Simulation summary

Task: estimate the r²SCAN result for interstitial O in Nb5B6 [Cmmm].
Answer: E_bind (single O interstitial) 1.44 eV, volume occupied by a single inserted O atom 12.2 Å³ and net spin moment change of the simulation cell after inserting one oxygen atom 0.00 Bohr magnetons

Q: What does r²SCAN give for the point defect O_i in Zr5Sn2Si [I4/mcm]?
A: The E_bind (single O interstitial) is 4.69 eV, the volume occupied by a single inserted O atom is 9.2 Å³ and the net spin moment change of the simulation cell after inserting one oxygen atom is 0.37 Bohr magnetons.

Q: What does r²SCAN give for the point defect O_i in FeB-type TiSi?
A: The E_bind (single O interstitial) is 1.42 eV, the volume occupied by a single inserted O atom is 10.3 Å³ and the net spin moment change of the simulation cell after inserting one oxygen atom is 0.00 Bohr magnetons.

Task: estimate the r²SCAN result for the point defect O_i in Ruddlesden-Popper Ba2SnO4.
Answer: E_bind (single O interstitial) -0.68 eV, volume occupied by a single inserted O atom 10.9 Å³ and net spin moment change of the simulation cell after inserting one oxygen atom 0.00 Bohr magnetons